DFT results

* HAlSe2 (Pnma): HSE06@PBE calculated band gap 3.02 eV
* LiLaZn4Ge4 (P4mm), -1.5% uniaxial strain along [110]: TPSS calculated band gap 0.00 eV
* indium gallium aluminum nitride In2GaAl3N6 (Cm, #8), (001) plane strained biaxially by -0.75%: HSE06@PBE calculated band gap 2.90 eV
* HgMnF4 (P-43m), on the lattice of InMnF4: revPBE calculated band gap 0.24 eV
* ordered Zr0.25Ti0.75O2 (P2, #3): DFT-PBEsol calculated band gap 2.79 eV
* SnSiO4 (Cmmm): HSE06@PBE calculated band gap 4.03 eV
* rubidium titanium fluoride Rb3TiF7 (P4/mbm, #127), (001) plane strained biaxially by +0.5%: DFT-PBE calculated band gap 3.12 eV
* Pd3CoGeSi3 (Pm, #6), (001) plane strained biaxially by +2%: DFT-PBEsol calculated band gap 0.00 eV